DFT results

Crystal & Symmetry & System & Functional & Rigidity modulus [GPa] & Young's modulus E [GPa] \\
\hline
CrNiB (chromium nickel boride) & Cmcm, #63 & - & DFT-r2SCAN & 141 & 345 \\
BaAgCuO4 & Amm2 & - & r²SCAN+rVV10 & 27 & 71 \\
Sc-Ru-Au compound Sc$_2$RuAu & Fm$\bar{3}$m, #225 & - & DFT-r2SCAN & 33 & 90 \\
Y$_2$BeSi$_3$ (yttrium beryllium silicide) & P6/mmm, #191 & - & DFT-r2SCAN & 78.2 & 186 \\
MgSn(BO3)2 & R-3 & - & r²SCAN+rVV10 & 93 & 234 \\
W$_2$FeNiB$_2$ (tungsten iron nickel boride) & Pmn2$_1$, #31 & - & DFT-r2SCAN & 183 & 459 \\
Mo$_2$SiS & Imm2, #44 & spin-restricted & DFT-PBE & 116 & 291 \\
CdCl2-type NiI$_2$ & - & - & r²SCAN+rVV10 & 16 & 39 \\
Li$_2$PtAs$_2$ (lithium platinum arsenide) & P2$_1$/c, #14 & - & r²SCAN+rVV10 & 37 & 95 \\
YCuP (yttrium copper phosphide) & P6$_3$/mmc, #194 & - & DFT-r2SCAN & 81 & 199 \\
SrSiO$_3$ & Pbcm, #57 & - & r²SCAN+rVV10 & 30.9 & 82.9 \\
ScTaB$_4$ (scandium tantalum boride) & P6/mmm, #191 & - & DFT-r2SCAN & 249 & 562 \\
TaCoP (tantalum cobalt phosphide) & Pnma, #62 & - & DFT-r2SCAN & 134.4 & 345 \\
ScTiTaB6 & P-6m2 & - & DFT-PBE & 247.2 & 558 \\
HfMoSi (hafnium molybdenum silicide) & Pnma, #62 & - & DFT-r2SCAN & 113 & 285 \\
LiScSn & P63/mmc & no spin & DFT-r2SCAN & 51 & 121 \\